According to DFT (r2SCAN), orthorhombic LiRu2B2 (Cmmm) has a density of 7.76 g/cm³, an energy above competing phases of 130 meV/atom, a cohesive energy of 5.54 eV/atom and a states at Fermi level of 0.39 per eV per atom.

According to DFT (r2SCAN), tetragonal Cu3AsSe4 (I-42m) has a density of 5.64 g/cm³, an energy above competing phases of -9 meV/atom, a cohesive energy of 3.28 eV/atom and a states at Fermi level of 0.25 per eV per atom. Experimentally, Cu3AsSe4 (I-42m) has a density of 5.61 g/cm³.

According to r2SCAN+rVV10, ZnAl2Te4 (I-4) has a density of 4.91 g/cm³, an energy above competing phases of -24 meV/atom and a cohesive energy of 3.29 eV/atom. Experimentally, it has a density of 4.95 g/cm³ (defect chalcopyrite, structure assignment uncertain).

At the DFT (r2SCAN) level, tetragonal NpNiGa5 (P4/mmm) shows a density of 8.85 g/cm³, an energy above competing phases of -1 meV/atom, a cohesive energy of 3.75 eV/atom and a states at Fermi level of 0.33 per eV per atom.

At the DFT (r2SCAN) level, triclinic MnFeTi2O6 (P1) shows a density of 4.75 g/cm³, an energy above competing phases of 20 meV/atom and a cohesive energy of 6.11 eV/atom.

At the DFT (r2SCAN) level, tetragonal LiPdBi (I4mm) shows a density of 9.55 g/cm³, an energy above competing phases of 55 meV/atom, a cohesive energy of 3.06 eV/atom and a states at Fermi level of 0.35 per eV per atom.

At the DFT (r2SCAN) level, orthorhombic Mn2Pt5Ge (Cmmm) shows a density of 16.06 g/cm³, an energy above competing phases of -1 meV/atom, a cohesive energy of 5.42 eV/atom and a states at Fermi level of 0.18 per eV per atom.

According to DFT (r2SCAN), orthorhombic La2Rh4Ga3 (Cmce) has a density of 9.13 g/cm³, an energy above competing phases of 15 meV/atom, a cohesive energy of 5.10 eV/atom and a states at Fermi level of 0.40 per eV per atom.

At the DFT (r2SCAN) level, DyZnAsO (P4/nmm) shows a density of 7.75 g/cm³ and an energy above competing phases of -36 meV/atom.

At the DFT (r2SCAN) level, orthorhombic Bi3InO7 (C2221) shows a density of 8.91 g/cm³, an energy above competing phases of 87 meV/atom and a cohesive energy of 3.89 eV/atom.

According to r2SCAN+D4, triclinic Ge4TeS3 (P-1) has a density of 4.54 g/cm³ and an energy above competing phases of 56 meV/atom.

According to r2SCAN+rVV10, baddeleyite-type niobium oxynitride (P21/c) has a density of 6.39 g/cm³, an energy above competing phases of -77 meV/atom and a cohesive energy of 6.86 eV/atom.